formula  space group  functional  calculated energy gap [eV]
trigonal Mg₂Al₂Se₅  P3̄m1  DD-RSH-CAM with spin-orbit coupling  2.56
tetragonal LaPaO₄  I4₁/amd  r2SCAN meta-GGA  3.28
trigonal K₂Ta₂WO₉  P3m1  HSE06 hybrid DFT  3.17
orthorhombic KSn₃As₃  Pnma  HSE06 hybrid DFT  0.86
tetragonal Li₂MgH₄  I4/mmm  r2SCAN+rVV10  4.07
rhombohedral RhBO₃  R3̄c  DD-r2SCANH with spin-orbit coupling  3.10
TlAgTiTe3  P21/m  r2SCAN meta-GGA  0.27
rhombohedral CaMgHf₂N₄  R3̄m  DD-r2SCANH with spin-orbit coupling  1.92